Relaxed structures from a DFT study of these cases:
- a Ga dangling bond (backed by three N) with added SH near the interface of Al2SiO5 on GaN(0001)
- a Ga dangling bond (backed by three N) near the interface of Al2SiO5 on GaN(0001)

They can include metastable forms and reference structures, such as a clean host or a free molecule. Learned potentials proposed many of the starting structures, and made any amorphous part.

A periodic cell (Al30Ga75H4N75O76SSi15, charge +1, net moment 1 μB), relaxed in r2SCAN:
276
Lattice="11.4785 0 0 -0.4415 11.47 0 0.5053 -0.5656 23.5528" pbc="T T T"
N 3.577 0.9 0.007
N 2.695 3.941 0.032
N 10.255 7.84 0.042
N 7.216 8.602 0.035
N 0.962 10.118 0.042
N 0.467 1.658 0.053
N 8.057 5.538 0.062
N 9.358 10.867 0.059
Ga 8.436 0.708 0.496
Ga 5.369 1.487 0.473
Ga 4.511 4.479 0.521
Ga 3.619 7.496 0.525
Ga 7.544 3.729 0.557
Ga 1.398 5.269 0.57
Ga 9.864 5.988 0.57
Ga 6.682 6.815 0.603
Ga 0.563 8.306 0.636
Ga 5.819 9.811 0.56
Ga 2.796 10.528 0.577
Ga 2.244 2.179 0.66
Ga 10.696 2.998 0.653
Ga 8.918 9.071 0.708
Ga -0.352 11.372 0.705
N 8.457 0.664 2.477
N 5.383 1.426 2.459
N 7.58 3.719 2.518
N 4.505 4.468 2.511
N 1.415 5.266 2.538
N 9.817 6.013 2.542
N 3.604 7.527 2.52
N 5.83 9.856 2.526
N 2.744 10.592 2.543
N 2.288 2.17 2.591
N 10.686 2.96 2.593
N 6.711 6.787 2.564
N 0.55 8.304 2.573
N 8.934 9.079 2.628
N -0.36 11.359 2.625
Ga 4.936 6.255 3.145
Ga 6.699 0.164 3.151
Ga 3.634 0.899 3.176
Ga 0.527 1.678 3.232
Ga 8.901 2.444 3.156
Ga 5.815 3.202 3.151
Ga 2.744 3.975 3.159
Ga 11.138 4.749 3.195
Ga 8.038 5.505 3.159
Ga 1.871 7.028 3.207
Ga 10.261 7.789 3.207
Ga 7.143 8.57 3.187
Ga 4.063 9.308 3.159
Ga 0.99 10.088 3.212
Ga 9.338 10.875 3.213
N 6.709 0.151 5.119
N 3.624 0.898 5.144
N 8.919 2.431 5.121
N 5.822 3.195 5.117
N 2.738 3.962 5.13
N 11.142 4.731 5.147
N 8.042 5.492 5.126
N 4.938 6.257 5.113
N 7.147 8.562 5.147
N 4.061 9.316 5.131
N 0.537 1.666 5.182
N 1.863 7.03 5.164
N 10.259 7.796 5.163
N 0.98 10.088 5.166
N 9.357 10.862 5.165
Ga 7.59 3.702 5.741
Ga 4.502 4.48 5.75
Ga 6.699 6.764 5.739
Ga 11.573 -0.119 5.804
Ga 8.467 0.658 5.774
Ga 5.383 1.417 5.766
Ga 2.309 2.182 5.788
Ga 10.685 2.947 5.764
Ga 1.431 5.241 5.778
Ga 9.812 6.002 5.753
Ga 3.637 7.534 5.781
Ga 0.549 8.31 5.801
Ga 8.917 9.068 5.769
Ga 5.817 9.836 5.765
Ga 2.746 10.584 5.8
N 8.477 0.646 7.736
N 5.376 1.409 7.727
N 10.698 2.939 7.726
N 7.594 3.685 7.707
N 4.503 4.479 7.712
N 1.44 5.244 7.737
N 9.825 5.992 7.706
N 6.699 6.752 7.7
N 3.645 7.527 7.744
N 8.922 9.059 7.736
N 5.817 9.83 7.727
N 11.572 -0.129 7.776
N 2.305 2.174 7.768
N 0.557 8.324 7.765
N 2.739 10.572 7.774
Ga 8.939 2.428 8.339
Ga 5.808 3.201 8.329
Ga 11.158 4.722 8.336
Ga 8.043 5.485 8.273
Ga 10.266 7.779 8.322
Ga 7.137 8.538 8.315
Ga 6.704 0.14 8.354
Ga 3.624 0.878 8.391
Ga 0.528 1.659 8.377
Ga 2.759 3.971 8.377
Ga 4.945 6.242 8.39
Ga 1.881 7.035 8.377
Ga 4.068 9.297 8.419
Ga 9.355 10.845 8.373
Ga 0.984 10.099 8.463
N 8.057 5.467 10.216
N 6.694 0.149 10.31
N 8.962 2.427 10.316
N 5.797 3.203 10.286
N 11.187 4.721 10.3
N 1.881 7.052 10.319
N 10.276 7.76 10.275
N 7.13 8.511 10.264
N 3.612 0.865 10.366
N 0.513 1.649 10.351
N 2.767 3.975 10.359
N 4.961 6.221 10.38
N 4.078 9.274 10.381
N 9.323 10.841 10.362
N 0.972 10.129 10.495
Ga 7.587 3.692 10.768
Ga 9.814 5.974 10.818
Ga 8.889 9.021 10.835
Ga 8.44 0.658 10.934
Ga 5.367 1.412 10.9
Ga 2.292 2.177 10.879
Ga 10.716 2.962 10.948
Ga 1.47 5.285 10.924
Ga 6.738 6.725 10.856
Ga 0.544 8.294 10.962
Ga 5.839 9.813 10.955
Ga 11.492 -0.101 11.062
Ga 4.518 4.468 11.055
Ga 3.638 7.506 11.092
Ga 2.809 10.548 11.127
O 7.506 3.648 12.646
O 2.252 2.118 12.748
O 9.743 5.477 12.655
O 7.124 6.441 12.738
O 6.298 9.909 12.685
O 8.287 0.947 12.816
O 5.391 1.702 12.774
O 1.307 5.42 12.833
O 0.574 8.166 12.79
O 11.075 0.362 12.924
O 11.128 3.122 12.852
O 3.547 7.146 12.854
O 3.359 10.398 12.892
O 4.342 4.207 12.96
H 7.564 7.299 12.982
S 9.208 8.492 12.96
Al 7.025 2.076 13.393
Al 11.233 4.817 13.361
Al 8.139 5.097 13.398
Al 0.636 1.761 13.523
Al 3.858 2.194 13.635
Al 9.503 0.258 13.932
Al 2.361 6.479 13.866
Si 6.511 9.884 14.249
Si 0.647 8.692 14.288
O 1.315 10.15 14.403
O 8.231 10.126 14.428
Si 2.869 10.747 14.385
Si 4.517 4.718 14.524
O 3.41 0.849 14.639
O 5.79 5.582 14.945
O 6.06 8.498 14.91
O 7.085 2.486 15.016
O 8.596 4.855 15.04
O 6.406 -0.333 15.083
O 4.199 3.194 15.14
O 11.223 5.315 15.054
O 1.508 7.509 15.059
O 0.83 1.722 15.191
O 3.175 5.469 15.152
O 10.817 8.408 15.268
O 9.697 1.085 15.386
Al 9.102 8.888 15.509
Al 6.481 7.037 15.725
O 3.54 10.249 15.849
Si 9.887 4.942 15.937
O 8.187 7.477 16.047
Al 0.129 6.963 16.357
Si 6.678 2.453 16.533
Al 1.076 0.852 16.603
Al 5.652 -0.34 16.653
O 10.232 3.533 16.714
O 5.323 1.534 16.813
Al 3.632 2.446 16.797
O 9.214 9.974 16.848
Al 9.539 1.823 16.902
O 0.762 10.588 16.869
O 1.889 3.498 16.968
Al 2.836 5.102 17.017
O 10.027 6.176 16.982
O 6.66 3.908 17.181
O 2.703 1.002 17.331
O 1.375 6.073 17.295
O 7.805 1.575 17.382
Al 2.697 10.679 17.409
O 6.341 6.828 17.504
Al 0.324 3.384 17.683
O 11.277 1.496 17.823
O 4.095 3.941 17.751
O 3.658 6.678 17.791
O 0.095 8.064 17.821
O 6.582 10.197 17.775
Al 8.475 6.854 17.911
Si 0.451 9.59 18.124
Si 8.206 9.943 18.093
O 4.258 10.864 18.184
Al 1.994 7.388 18.41
O 2.087 9.268 18.399
Al 5.662 4.088 18.596
Si 5.093 6.934 18.562
O 8.346 8.44 18.725
O 9.076 -0.084 18.876
O 8.772 5.368 19.023
O 9.208 2.623 19.096
O 11.319 4.181 19.149
O 11.159 10.426 19.215
Al 10.69 0.403 19.295
Al 7.687 1.58 19.305
O 4.958 8.352 19.308
Al 5.404 10.117 19.257
Si 9.7 4.152 19.524
O 5.415 5.616 19.511
O 6.341 2.778 19.569
O 6.83 0.128 20.037
O 1.971 6.952 20.034
O 10.716 1.049 20.965
O 5.251 9.999 21.143
O 7.799 1.981 21.24
O 1.455 2.559 21.241
O 10.024 3.839 21.172
O 1.767 -0.389 21.31
O 4.652 2.762 21.294
O 2.275 4.742 21.27
O 9.336 7.324 21.271
O 7.931 9.85 21.284
Si 6.317 2.937 21.382
O 6.768 4.488 21.429
O 11.664 6.013 21.443
O 4.038 6.631 21.441
O 6.313 7.484 21.36
O 0.17 8.667 21.426
O 2.867 8.927 21.409
Al 0.422 4.241 21.459
Al 5.676 5.846 21.49
Si 2.404 6.37 21.46
Al 4.579 8.394 21.53
Si 6.652 10.793 21.497
Al 9.481 2.193 21.665
Al 3.063 3.238 21.727
Al 7.88 8.141 21.683
Al 0.881 1.002 21.754
Si 10.82 7.319 21.829
Si 1.484 9.565 21.822
H 4.028 0.317 22.539
H 8.506 4.974 22.593
H 9.879 10.223 22.593
N 7.155 -0.355 23.261
N 6.331 2.66 23.337
N 2.295 6.505 23.34
N 11.665 4.141 23.445
N 9.456 1.936 23.5
N 5.466 5.687 23.495
N 4.604 8.7 23.502

A periodic cell (Al30Ga75H4N75O76SSi15, charge +1, net moment 1 μB), relaxed in r2SCAN:
276
Lattice="11.4785 0 0 -0.4415 11.47 0 0.5053 -0.5656 23.5528" pbc="T T T"
N 3.584 0.902 0.019
N 7.232 8.595 0.024
N 0.985 10.108 0.045
N 0.471 1.647 0.067
N 2.702 3.939 0.065
N 8.074 5.531 0.071
N 10.278 7.824 0.053
N 9.374 10.854 0.076
Ga 8.444 0.688 0.52
Ga 5.377 1.482 0.485
Ga 3.631 7.505 0.525
Ga 7.559 3.724 0.566
Ga 4.515 4.488 0.552
Ga 1.411 5.268 0.599
Ga 9.879 5.98 0.587
Ga 6.697 6.814 0.605
Ga 0.579 8.303 0.647
Ga 5.838 9.807 0.554
Ga 2.812 10.53 0.581
Ga 2.248 2.174 0.679
Ga 10.702 2.988 0.664
Ga 8.931 9.057 0.707
Ga -0.336 11.359 0.714
N 8.462 0.665 2.494
N 5.388 1.432 2.47
N 7.587 3.725 2.525
N 4.508 4.476 2.533
N 3.609 7.539 2.524
N 5.838 9.862 2.524
N 2.752 10.601 2.548
N 2.291 2.175 2.607
N 10.69 2.964 2.603
N 1.422 5.273 2.561
N 9.824 6.018 2.557
N 6.718 6.794 2.57
N 0.556 8.31 2.584
N 8.942 9.081 2.631
N -0.352 11.361 2.634
Ga 4.94 6.267 3.149
Ga 6.7 0.17 3.158
Ga 3.639 0.907 3.186
Ga 0.529 1.684 3.242
Ga 8.906 2.452 3.164
Ga 5.822 3.211 3.159
Ga 2.747 3.98 3.176
Ga 11.142 4.753 3.206
Ga 8.042 5.512 3.165
Ga 1.879 7.038 3.216
Ga 10.268 7.795 3.216
Ga 7.149 8.577 3.189
Ga 4.07 9.318 3.161
Ga 1 10.095 3.219
Ga 9.345 10.877 3.218
N 6.705 0.171 5.122
N 8.918 2.454 5.125
N 5.823 3.214 5.123
N 2.736 3.975 5.144
N 8.041 5.509 5.129
N 4.935 6.273 5.116
N 4.059 9.334 5.133
N 3.622 0.916 5.153
N 0.535 1.685 5.191
N 11.141 4.745 5.157
N 1.864 7.045 5.17
N 10.261 7.814 5.175
N 7.146 8.581 5.151
N 0.984 10.105 5.172
N 9.357 10.88 5.172
Ga 6.696 6.779 5.735
Ga 11.577 -0.1 5.804
Ga 8.464 0.685 5.768
Ga 5.38 1.44 5.773
Ga 2.306 2.198 5.802
Ga 10.681 2.963 5.776
Ga 7.588 3.722 5.751
Ga 4.5 4.496 5.758
Ga 1.428 5.257 5.785
Ga 9.81 6.016 5.755
Ga 3.637 7.551 5.784
Ga 0.556 8.328 5.803
Ga 8.915 9.088 5.771
Ga 5.813 9.858 5.762
Ga 2.747 10.603 5.808
N 8.467 0.695 7.722
N 5.367 1.445 7.731
N 10.686 2.965 7.737
N 7.588 3.721 7.714
N 4.492 4.499 7.718
N 1.429 5.267 7.741
N 9.819 6.016 7.71
N 6.688 6.774 7.691
N 3.637 7.551 7.742
N 8.914 9.093 7.749
N 5.802 9.867 7.723
N 11.574 -0.097 7.773
N 2.297 2.197 7.782
N 0.566 8.349 7.769
N 2.733 10.601 7.783
Ga 6.701 0.182 8.344
Ga 5.807 3.235 8.345
Ga 11.152 4.744 8.346
Ga 8.032 5.52 8.285
Ga 10.275 7.803 8.288
Ga 7.107 8.559 8.285
Ga 9.348 10.908 8.342
Ga 3.623 0.908 8.404
Ga 0.517 1.692 8.388
Ga 8.924 2.469 8.366
Ga 2.745 3.997 8.387
Ga 4.935 6.263 8.389
Ga 1.882 7.047 8.388
Ga 4.055 9.319 8.417
Ga 0.978 10.13 8.466
N 8.051 5.531 10.222
N 7.085 8.542 10.24
N 6.694 0.203 10.288
N 8.937 2.484 10.341
N 5.799 3.249 10.299
N 11.169 4.749 10.312
N 1.88 7.055 10.333
N 10.285 7.792 10.252
N 9.304 10.917 10.321
N 3.614 0.897 10.386
N 0.489 1.69 10.363
N 2.735 4.003 10.363
N 4.938 6.243 10.359
N 4.061 9.293 10.38
N 0.956 10.164 10.502
Ga 8.844 9.077 10.626
Ga 7.577 3.776 10.832
Ga 9.811 6.003 10.8
Ga 5.378 1.457 10.914
Ga 2.275 2.203 10.882
Ga 6.707 6.758 10.895
Ga 5.819 9.871 10.913
Ga 8.422 0.715 10.969
Ga 10.69 3.003 10.986
Ga 4.492 4.491 11.044
Ga 1.437 5.297 10.979
Ga 0.568 8.321 10.954
Ga 11.471 -0.056 11.062
Ga 3.637 7.513 11.099
Ga 2.799 10.575 11.127
O 6.285 10.131 12.62
O 2.215 2.116 12.743
O 7.55 3.813 12.69
O 9.78 5.725 12.692
O 6.934 6.48 12.699
S 9.613 8.928 12.694
O 5.438 1.755 12.781
O 0.792 8.113 12.785
O 11.039 0.423 12.931
O 8.319 1.046 12.861
O 11.086 3.199 12.896
O 4.207 4.125 12.919
O 1.238 5.434 12.896
O 3.615 7.07 12.869
H 9.586 7.575 12.856
O 3.328 10.334 12.89
Al 7.074 2.236 13.398
Al 0.608 1.816 13.527
Al 11.15 4.88 13.5
Al 8.172 5.366 13.506
Al 3.852 2.187 13.597
Al 2.318 6.531 13.854
Al 9.493 0.293 13.997
Si 6.501 9.998 14.176
Al 6.402 7.034 14.335
Si 0.652 8.684 14.28
O 8.246 10.067 14.287
O 1.268 10.165 14.404
Si 2.84 10.733 14.369
Si 4.395 4.664 14.467
O 3.401 0.832 14.585
O 8.153 7.054 14.722
O 5.939 8.613 14.748
O 5.695 5.507 14.8
O 8.822 4.469 14.863
O 6.478 -0.302 15.148
O 7.069 2.421 15.057
O 4.141 3.165 15.132
O 3.094 5.445 15.124
O 1.517 7.551 15.107
O 10.739 8.299 15.079
O 0.781 1.724 15.197
O 11.195 5.387 15.247
Al 8.959 8.537 15.206
O 9.702 0.895 15.565
O 3.528 10.248 15.829
Si 9.787 4.877 16.028
Al 0.11 6.942 16.369
Al 1.019 0.798 16.58
Si 6.639 2.421 16.56
Al 5.627 -0.377 16.668
O 8.808 9.348 16.663
O 5.278 1.503 16.829
Al 3.595 2.414 16.786
O 10.191 3.494 16.849
O 0.721 10.54 16.868
O 1.844 3.517 16.955
Al 2.829 5.085 16.99
O 9.619 6.205 16.955
Al 9.506 1.69 17.066
O 6.618 3.88 17.198
O 2.659 0.965 17.284
O 1.449 6.183 17.354
Al 2.652 10.638 17.381
O 7.739 1.564 17.471
Al 0.317 3.297 17.718
O 3.86 6.617 17.713
O 6.681 6.777 17.731
O 11.251 8.087 17.68
O 4.046 3.895 17.756
O 6.525 10.12 17.801
O 11.309 1.44 17.878
Si 8.139 9.74 18.037
Si 0.408 9.464 18.073
O 4.203 10.815 18.201
Al 8.391 6.717 18.29
O 2.054 9.11 18.251
Al 2.335 7.335 18.434
O 9.255 -0.272 18.534
Si 5.295 6.902 18.539
Al 5.604 4.081 18.596
O 8.345 8.403 18.955
O 9.221 2.517 19.169
O 11.367 4.094 19.208
Al 5.395 10.07 19.244
Al 10.727 0.238 19.295
O 8.833 5.261 19.259
O 4.944 8.303 19.297
O 11.282 10.325 19.254
Al 7.592 1.671 19.351
O 6.271 2.81 19.619
Si 9.769 4.031 19.617
O 5.388 5.577 19.553
O 6.973 0.101 20.006
O 2.044 6.928 20.038
O 10.694 0.933 20.962
O 5.312 9.997 21.11
O 10.091 3.725 21.243
O 1.779 -0.394 21.329
O 7.767 2.001 21.275
O 1.451 2.534 21.278
O 2.316 4.708 21.291
O 9.372 7.283 21.296
O 6.342 7.479 21.344
O 8.009 9.865 21.335
O 4.646 2.659 21.37
O 0.216 8.629 21.44
O 2.907 8.974 21.375
Si 6.29 2.936 21.46
Al 0.458 4.2 21.499
O 6.744 4.48 21.486
Al 5.678 5.85 21.5
O 0.237 5.985 21.45
Si 2.424 6.336 21.479
O 4.053 6.641 21.491
Al 4.6 8.398 21.522
Si 6.712 10.789 21.49
Al 9.475 2.099 21.68
Al 7.919 8.138 21.655
Al 0.866 0.974 21.767
Al 3.07 3.197 21.766
Si 10.86 7.289 21.843
Si 1.511 9.558 21.822
H 4.035 0.33 22.551
H 8.525 4.969 22.603
H 9.88 10.219 22.609
N 7.167 -0.355 23.261
N 6.334 2.663 23.38
N 2.306 6.496 23.356
N 9.462 1.907 23.517
N 11.685 4.135 23.476
N 5.476 5.691 23.519
N 4.621 8.708 23.495

A periodic cell (Al30Ga75H4N75O76SSi15, charge +1, net moment 1 μB), relaxed in r2SCAN:
276
Lattice="11.4785 0 0 -0.4415 11.47 0 0.5053 -0.5656 23.5528" pbc="T T T"
N 3.604 0.902 0.009
N 0.494 1.647 0.049
N 10.291 7.828 0.036
N 7.247 8.601 0.03
N 1 10.111 0.029
N 2.728 3.939 0.056
N 8.097 5.534 0.059
N 9.391 10.858 0.063
Ga 8.46 0.69 0.511
Ga 5.396 1.484 0.48
Ga 4.543 4.484 0.54
Ga 3.656 7.505 0.523
Ga 7.581 3.726 0.557
Ga 1.44 5.269 0.599
Ga 9.899 5.986 0.583
Ga 6.72 6.814 0.603
Ga 0.593 8.306 0.635
Ga 5.85 9.815 0.554
Ga 2.829 10.529 0.57
Ga 2.269 2.175 0.668
Ga 10.725 2.985 0.661
Ga 8.952 9.062 0.702
Ga -0.318 11.362 0.701
N 8.483 0.669 2.484
N 5.409 1.437 2.463
N 7.609 3.73 2.515
N 4.532 4.48 2.523
N 9.845 6.022 2.549
N 3.632 7.54 2.518
N 5.857 9.865 2.519
N 2.772 10.601 2.536
N 2.312 2.179 2.595
N 10.713 2.966 2.596
N 1.446 5.277 2.556
N 6.741 6.797 2.564
N 0.577 8.312 2.571
N 8.963 9.084 2.623
N -0.33 11.365 2.62
Ga 4.964 6.27 3.146
Ga 6.721 0.173 3.151
Ga 3.657 0.908 3.175
Ga 0.552 1.685 3.233
Ga 8.927 2.456 3.156
Ga 5.845 3.215 3.152
Ga 2.771 3.983 3.169
Ga 11.164 4.757 3.199
Ga 8.065 5.516 3.163
Ga 1.901 7.043 3.212
Ga 10.29 7.799 3.211
Ga 7.171 8.581 3.183
Ga 4.09 9.321 3.158
Ga 1.019 10.097 3.21
Ga 9.368 10.88 3.209
N 6.728 0.173 5.113
N 3.64 0.919 5.138
N 8.94 2.461 5.115
N 5.846 3.222 5.115
N 2.76 3.981 5.136
N 11.164 4.754 5.148
N 8.064 5.516 5.126
N 4.962 6.281 5.113
N 7.171 8.584 5.142
N 4.083 9.337 5.129
N 0.558 1.689 5.179
N 1.888 7.052 5.165
N 10.284 7.818 5.167
N 1.004 10.108 5.161
N 9.382 10.883 5.158
Ga 7.612 3.73 5.746
Ga 6.723 6.788 5.74
Ga 11.598 -0.096 5.798
Ga 8.491 0.687 5.752
Ga 5.399 1.443 5.753
Ga 2.328 2.203 5.792
Ga 10.707 2.97 5.763
Ga 4.523 4.506 5.751
Ga 1.451 5.264 5.778
Ga 9.833 6.023 5.756
Ga 3.661 7.555 5.784
Ga 0.576 8.333 5.802
Ga 8.938 9.091 5.767
Ga 5.839 9.857 5.759
Ga 2.767 10.606 5.797
N 8.497 0.697 7.7
N 5.382 1.449 7.704
N 10.717 2.976 7.72
N 7.611 3.73 7.712
N 4.514 4.517 7.711
N 1.453 5.277 7.734
N 9.841 6.024 7.709
N 6.719 6.788 7.699
N 3.666 7.554 7.744
N 8.939 9.097 7.735
N 5.834 9.864 7.721
N 11.596 -0.091 7.765
N 2.318 2.206 7.77
N 0.586 8.355 7.765
N 2.754 10.604 7.77
Ga 6.726 0.193 8.307
Ga 8.958 2.469 8.335
Ga 5.819 3.236 8.315
Ga 11.175 4.754 8.342
Ga 8.059 5.532 8.292
Ga 10.292 7.814 8.304
Ga 7.151 8.57 8.313
Ga 9.37 10.902 8.343
Ga 3.639 0.911 8.386
Ga 0.538 1.697 8.383
Ga 2.767 4.006 8.377
Ga 4.972 6.275 8.398
Ga 1.904 7.058 8.383
Ga 4.081 9.328 8.406
Ga 0.998 10.136 8.462
N 6.715 0.225 10.236
N 8.076 5.532 10.243
N 8.976 2.485 10.306
N 5.801 3.244 10.264
N 11.196 4.764 10.305
N 1.906 7.071 10.329
N 10.301 7.808 10.253
N 7.136 8.556 10.276
N 9.327 10.922 10.308
N 3.623 0.898 10.365
N 0.51 1.7 10.356
N 2.76 4.013 10.355
N 4.993 6.255 10.382
N 4.086 9.306 10.369
N 0.975 10.173 10.495
Ga 7.59 3.74 10.74
Ga 9.845 6.034 10.816
Ga 8.901 9.093 10.75
Ga 8.442 0.717 10.928
Ga 5.386 1.451 10.879
Ga 2.293 2.21 10.87
Ga 6.761 6.778 10.935
Ga 0.571 8.333 10.947
Ga 5.848 9.893 10.879
Ga 10.719 3.018 10.98
Ga 4.517 4.496 11.032
Ga 1.463 5.311 10.963
Ga 11.482 -0.053 11.068
Ga 3.667 7.528 11.083
Ga 2.815 10.58 11.119
O 7.507 3.715 12.606
O 6.268 10.326 12.56
O 2.236 2.135 12.734
O 9.794 5.626 12.669
O 8.337 1.079 12.808
O 5.411 1.733 12.751
O 7.089 6.5 12.784
O 0.805 8.121 12.772
S 9.551 8.902 12.825
O 11.067 0.478 12.908
O 11.118 3.225 12.91
O 4.244 4.139 12.913
O 1.277 5.459 12.895
O 3.665 7.079 12.851
O 3.331 10.351 12.889
Al 8.185 5.174 13.308
Al 7.035 2.164 13.371
Al 0.633 1.839 13.525
Al 11.197 4.911 13.49
Al 3.857 2.198 13.591
Al 2.362 6.565 13.83
Al 9.508 0.333 13.931
Si 6.443 10.077 14.105
Si 0.664 8.725 14.247
Al 6.388 7.065 14.335
O 8.156 10.212 14.293
O 1.262 10.212 14.378
Si 2.843 10.755 14.366
Si 4.406 4.68 14.462
O 5.841 8.655 14.521
O 3.414 0.852 14.598
O 5.687 5.549 14.808
O 8.662 4.666 14.883
O 7.048 2.454 15.02
O 6.376 -0.272 15.113
O 4.15 3.183 15.126
O 3.103 5.463 15.111
O 8.016 7.378 15.12
O 1.57 7.597 15.07
O 10.812 8.339 15.147
O 0.812 1.738 15.196
Al 9.07 8.847 15.154
O 11.13 5.456 15.251
O 9.712 0.972 15.489
O 3.496 10.247 15.834
H 8.262 6.816 15.881
Si 9.72 4.919 16.016
Al 0.224 7.01 16.301
Si 6.622 2.433 16.53
Al 1.012 0.778 16.561
Al 5.593 -0.364 16.657
O 8.994 9.62 16.666
O 5.264 1.513 16.824
Al 3.574 2.413 16.772
O 10.165 3.511 16.752
O 1.851 3.534 16.91
O 0.71 10.52 16.858
Al 9.496 1.724 17.004
Al 2.85 5.089 16.981
O 9.405 6.187 16.963
O 6.599 3.888 17.179
O 2.642 0.959 17.289
O 1.48 6.2 17.32
O 7.737 1.576 17.419
Al 2.631 10.628 17.392
Al 0.303 3.308 17.63
O 3.865 6.618 17.728
O 11.257 8.034 17.687
O 11.29 1.451 17.828
O 4.038 3.885 17.762
O 6.677 6.772 17.783
O 6.536 10.135 17.759
Si 8.17 9.824 18.005
Si 0.367 9.444 18.061
O 4.196 10.8 18.195
O 2.022 9.108 18.269
Al 8.367 6.725 18.389
Al 2.332 7.337 18.443
O 9.181 -0.175 18.615
Al 5.604 4.06 18.596
Si 5.285 6.891 18.572
O 8.37 8.457 18.867
O 9.228 2.544 19.119
O 11.351 4.123 19.099
Al 5.41 10.076 19.233
O 11.211 10.32 19.214
Al 10.718 0.279 19.276
Al 7.633 1.635 19.312
O 8.842 5.282 19.335
O 4.945 8.305 19.313
O 6.315 2.796 19.602
Si 9.793 4.038 19.6
O 5.377 5.552 19.567
O 6.928 0.103 19.993
O 2.053 6.907 20.043
O 10.723 0.943 20.949
O 5.314 9.994 21.112
O 10.15 3.698 21.212
O 1.79 -0.405 21.295
O 7.805 1.975 21.253
O 1.477 2.541 21.271
O 4.673 2.682 21.345
O 2.326 4.716 21.308
O 9.376 7.33 21.271
O 6.372 7.469 21.327
O 8.004 9.876 21.317
Si 6.327 2.928 21.431
O 11.677 5.965 21.429
O 0.235 8.621 21.419
O 2.918 8.951 21.371
Al 0.481 4.204 21.538
O 6.784 4.471 21.476
Al 5.711 5.837 21.502
Si 2.466 6.341 21.485
O 4.086 6.638 21.489
Al 4.62 8.395 21.51
Si 6.707 10.799 21.481
Al 0.895 0.973 21.748
Al 9.504 2.093 21.675
Al 7.925 8.159 21.68
Al 3.096 3.203 21.756
Si 10.863 7.29 21.823
Si 1.525 9.551 21.806
H 4.058 0.329 22.54
H 8.542 4.973 22.591
H 9.899 10.222 22.596
N 7.18 -0.352 23.254
N 2.325 6.5 23.348
N 6.361 2.659 23.361
N 9.485 1.91 23.511
N 11.708 4.137 23.487
N 5.502 5.69 23.511
N 4.639 8.706 23.486
